DFT results

PBE gives InSn5Y2 [I4/mmm, #139] a density ρ of 7.033 g cm⁻³, a mean nearest-neighbour distance of 3.321 Å, an a-axis lattice constant of 6.709 Å, a length of lattice vector c of 9.296 Å and an average distance from the Sn site to its 12 nearest neighbors of 3.332 Å. PBEsol predicts that ZnSnO3 [C2/m] (+2% uniaxial strain along [010], other dimensions held) has a mean nearest-neighbour distance of 1.971 Å, a smallest first-neighbour distance of oxygen of 1.927 Å and a largest O–ligand distance in the first coordination shell of 2.225 Å. PET-MAD-S 1.6 (machine-learned potential) gives CN2NbW2 [Pm, #6] a lowest optical phonon frequency at Γ (imaginary shown as negative) of 131.3 1/cm. PBEsol predicts that CoO3Zn [R-3, #148] (+1% uniaxial strain along [0001], other dimensions held) has a maximum site-projected spin moment of 0.659 μ_B, a total energy per atom referenced to zero strain of 0.358 meV atom⁻¹ and a uniaxial stress (tension positive) of 2.455 GPa. PBE+D3(BJ) predicts that Hf3Nb2Se8Te2 [P3m1, #156] (on the lattice of Hf3V2Se8Te2) has a density of states within about 0.4 eV of the Fermi energy of 0.413 states/eV per atom. PBEsol gives SnSiO4 [P2] (-1.5% uniaxial strain along [100]) (remark: doubtful) a directionally averaged hole effective mass (harmonic mean) of 5.235 m0. PBEsol predicts that Ni2SiTa3 [Fd-3m, #227] (remark: doubtful: the average over energy may be far from the value at the Fermi level itself, and can even change the other way) has a density of states within about 0.4 eV of the Fermi energy of 0.835 states/eV per atom. PBEsol predicts that AlAs4Ga4P [Cm, #8] (+0.75% biaxial strain in the (001) plane) has a mean atomic volume of 22 Å³/atom.